Simulation summary

We ran mTASK on CaAl2TiO6 (R-3) (remark: doubtful) and found that its electron band mass is 2.98 mₑ.

When Li$_2$BaTe$_2$ (I4/mmm, no. 139) is calculated with HSE06, the mean atomic volume is 28.3 Å³/atom.

We ran PBEsol on Sr$_2$MnSnO$_6$ (I4/m, no. 87) and found that its lowest optical phonon frequency at Γ (imaginary shown as negative) is 23.45 cm⁻¹.

When KRbRuO$_2$Cl$_4$ (I$\bar{4}$m2, no. 119) is calculated with MACE-MPA-0 (machine-learned potential) (remark: doubtful: the cell and its end members may not have kept one structure), the enthalpy of mixing ΔH$_{mix}$ from the I4/mmm end members Rb$_2$RuO$_2$Cl$_4$ and K$_2$RuO$_2$Cl$_4$ is 2.993 meV/atom.

We ran r2SCAN on Ag$_2$LiAsSe$_4$ (I$\bar{4}$, no. 82) and found that its ρ$_{calc}$ is 5.059 g/cm3, its average nearest-neighbor distance is 2.451 Å, its lattice parameter along the a axis is 5.965 Å, its unit cell dimension c is 11.32 Å and its mean Li-site bond distance (CN = 4) is 2.520 Å.

When YScZn$_2$Ga$_2$ (P$\bar{3}$m1, no. 164) is calculated with LDA, the calculated energy gap is 0.00 eV.

When ordered InP$_{0.5}$Sb$_{0.5}$ (R3m, no. 160) (under 3 GPa pressure) is calculated with r2SCAN+SOC, the mean atomic volume is 28.8 Å³/atom.

We ran r2SCAN on MgCd$_2$S$_3$ (Immm, no. 71) and found that its polycrystalline shear modulus in the Voigt-Reuss-Hill approximation is 42.72 GPa, its Hill Young's modulus E$_H$ is 109.2 GPa, its ν$_H$ is 0.279, its isotropic aggregate V$_P$ is 5.330 km s⁻¹ and its isotropic aggregate V$_S$ is 2.952 km s⁻¹.